According to DFT (r2SCAN), orthorhombic AgLaPdY [Amm2, orthorhombic] has an interband contribution to ε2 at 3 eV of 8.0 and an interband contribution to ε2 at 5 eV of 5.1.
At the r2SCAN+rVV10 level, tetragonal Bi2CuSr [P4/nmm, tetragonal] shows an E_f of -0.5 eV per atom.
According to r2SCAN+rVV10, AuAlS2 [Pccm] has a principal component of the electric field gradient at the aluminum site of -1.30 ×10²¹ V/m², a (Vxx − Vyy)/Vzz at the Al site of 0.47, a magnitude of CQ(Al) of 4.59 MHz, an Al NQR frequency ν_NQR (highest line) of 1.32 MHz, a principal component of the electric field gradient at the sulfur site of 5.00 ×10²¹ V/m² and a (Vxx − Vyy)/Vzz at the S site of 0.87.
At the DFT (r2SCAN) level, tetragonal ScTiZn2 [P4/mmm, tetragonal] shows a volume-specific absorption cross-section σ_abs/V of a small sphere in H₂O (400–700 nm) of 16 μm²/μm³ and a volume-specific absorption cross-section σ_abs/V of a small sphere in H₂O (700–1350 nm) of 5.1 μm²/μm³.
According to DFT (r2SCAN), MgSnSi4O10 [P4/ncc] has an E_f of -2.7 eV per atom.
According to DFT (r2SCAN), orthorhombic SrTeO3 (strontium tellurite) [Pnma, orthorhombic] has a m*h,a of 0.95 m0, a hole mass parallel to the c-axis of 1.2 m0 and an effective hole mass parallel to b of 4.8 m0.
At the r2SCAN+rVV10 level, K2IrBr6 [Fm-3m] shows an E_f of -1.1 eV per atom.
According to DFT (r2SCAN), orthorhombic Pt2Y2Zn [Immm, orthorhombic] has an unscreened intraband plasma energy of 4.23 eV, a lowest unscreened intraband plasma energy over electric-field directions of 2.61 eV, an energy of the lowest plasmon mode of 12.71 eV, a negative of the ratio of the real to the imaginary part of the permittivity at 633 nm of 0.33, a solar absorptance of an opaque sample of 41 % and a light transmittance τv of a 10 nm layer of 35 %.
According to r2SCAN+rVV10, monoclinic La3SbTe2 [C2/c, monoclinic] has a nearest-neighbour bond length d(La–Sb) of 3.20 angstrom and a nearest-neighbour bond length d(La–Te) of 3.24 angstrom.
According to DFT (r2SCAN), orthorhombic AgAlGa3 [Pmma, orthorhombic] has a CIELAB lightness of 91, a CIELAB a* of 1, a CIELAB b* of 0.00 and a C*ab of 1.
At the DFT (r2SCAN) level, tetragonal MgRu5Si2Zr2 [P4/mbm, tetragonal] shows a mean Bader effective charge QB of Mg of 1.57 e, a mean Bader effective charge QB of Zr of 1.72 e, a mean Bader effective charge QB of Ru of -1.30 e and a mean Bader effective charge QB of Si of 0.74 e.
At the r2SCAN+rVV10 level, AuIrI4 [C2/c] shows an occupation n_5d per Au atom of 9.7, an Au 5d-band center vs. VBM (occupied states) of -2.83 eV, an occupation n_5d per Ir atom of 7.9, an Ir 5d-band center vs. VBM (occupied states) of -2.28 eV, an occupation n_5p per I atom of 5.1 and an I 5p-band center vs. VBM (occupied states) of -2.72 eV.